- (101) surface of α-cristobalite SiO<sub>2</sub> with a single-silanol density of 4.9 nm⁻², C atom (in a molecule with no bond to the surface; bonded to 2 H, C and Ru) of intact adsorbed RuCpEt(CO)2, coverage 0.61 per nm²: HSE06 ΔSCF on r2SCAN+rVV10 geometries (remark: its lab check passed, but had no case like this) C 1s core ionization energy (relative to the vacuum level of the surface with no adsorbate, calibrated using one experimental peak) 289.66 eV
- clean (111) surface of copper, C atom (bonded to 2 H, N and C) of intact adsorbed HNEtMe, coverage 1.14 per nm²: RPBE ΔSCF on r2SCAN+rVV10 geometries (remark: its lab check passed, but had no case like this; the hole is probably overscreened in this small cell) E<sub>B</sub>(C 1s) (E<sub>F</sub> = 0, calibrated to one experimental line) 285.96 eV
- hydroxylated monoclinic HfO2(001), with 7.6 bridging OH per nm², C atom (in C7H11HfN; bonded to H, 2 C and Hf; one of 5 alike) of the adsorbed product of the step O-H* + O-Hf(C5H5)(NMe2)2* → (O)2Hf(C5H5)(NMe2)* + HNMe2 (earlier: HfCp(NMe2)3 binds at O-H and loses NMe2 as HNMe2), coverage 0.95 per nm²: HSE06 ΔSCF on r2SCAN+rVV10 geometries (remark: its lab check passed, but had no case like this; the product may have lower forms) C 1s core ionization energy (relative to the vacuum level of the surface with no adsorbate, calibrated using one experimental peak) 289.93 eV
- amorphous Al2O3 with 7.2 OH per nm², C atom (in a molecule with no bond to the surface; bonded to 3 C and Ru; one of 3 alike) of intact adsorbed (2,4-dimethylpentadienyl)(ethylcyclopentadienyl)ruthenium, coverage 0.90 per nm²: HSE06 ΔSCF on r2SCAN+rVV10 geometries (remark: its lab check passed, but had no case like this; one small patch, and a learned potential made the glass; the surface is metastable, as it has a lower form) C 1s core ionization energy (relative to the vacuum level of the surface with no adsorbate, calibrated using one experimental peak) 290.00 eV